boundary diffusion of Ge in hcp Ru along the (10-11)[1-210] symmetric tilt boundary was studied in RPBE (remark: the same calculation in r2SCAN missed its lab check), where its energy of the substitutional Ge above the most stable state of Ge there equals 0.00 eV and its energy of the pair of substitutional Ge and a vacancy on Ru sites above the most stable state of Ge there equals 1.67 eV.